DFT results

Ag3PTe4 in Pmn21 | HSE06 with spin-orbit coupling where it matters, averaged at 300 K, over all directions | direction-averaged hole mass from HSE06 0.34 m_0
Pt₂HgS₃ in P-3m1, trigonal | r2SCAN+rVV10 | E_form -0.44 eV atom⁻¹
AlKTe₂ in C2/c, monoclinic, (001) facet, against: water | band alignment in G0W0 (on r2SCAN's bands) | quasiparticle ionisation energy (IE) from G_0W_0 6.08 eV | electron affinity from one-shot GW 2.40 eV | conduction-band margin for H₂ generation at pH 7 from one-shot GW 1.63 eV | G0W0 driving force for oxygen evolution at pH 7 0.83 eV | limiting overpotential available for splitting neutral water at the most stable facet from one-shot GW 0.83 eV
Bi₄Te₃Se₃ in R3m, rhombohedral | vdW-DF-cx | mass per unit volume 7.78 g/cc | decomposition energy ΔEd (compound minus competing phases) 1 meV per atom
YFe3Al2 in Cmmm, (201) surface | r2SCAN meta-GGA | surface energy γ 1.70 J/m^2
Pt₆SrB₄ in P-3m1, trigonal | r2SCAN meta-GGA | magnetic moment 0.00 μB/atom
Ba2Ag3In in Cm | DFT (PBEsol) | magnetic moment 0.00 μB/atom
BaGeTeO₆ in P-6c2, hexagonal | r2SCAN meta-GGA | static εr 9.0